Simulation summary

hybrid DFT (HSE06) gives Ga3Al2N2As3 [R3m] a calculated band gap of 0.00 eV.